DFT results

r2SCAN run on interstitial C defect in the near-interface region of a SiO₂/4H-SiC(112̄0) stack, 0.9 Å into the amorphous SiO2 from interface 1, bonded to 1 C + 1 O at charge +2, bonded to 1 O at charge -2 (remark: one site in one model; a metastable level in HSE06; includes a wider rearrangement of the stack; the defect moves or rebonds away from this site; not converged with the cell's size; its depth differs with its charge; the same calculation in HSE06 missed its lab check) finished: transition level above valence band of 4H-SiC (-1/-2) = 2.24 eV